Simulation summary

With WC, we obtain for cubic MnNiPtAl (F-43m, cubic) a magnetic moment of 1.04 μ_B/atom.
Calculations on KMnSe2 (I-4m2) with PBEsol+SOC yield a magnetic moment of 1.00 μ_B/atom.